Simulation summary

Q: What does r²SCAN give for MgZnO2 (Pmc21) with 6.25% of the Zn sites occupied by Nb (1.3×10²¹ cm⁻³) (ordered alloy, periodic array of neutral dopants, at the undoped r2SCAN lattice, no spin-orbit coupling) (remark: not checked against measurements)?
A: The band centre of the minority-spin Nb d states in the conduction band above the VBM is 5.58 eV, the bottom of the minority-spin Nb d level in the conduction band above the valence band edge is 5.28 eV, the top of the minority-spin Nb d level in the conduction band above the valence band edge is 6.16 eV, the occupancy f of the Nb-d level in the CB (minority spin) is 0.0 % and the Nb-projected weight of the minority-spin Nb d level within the conduction band is 60 %.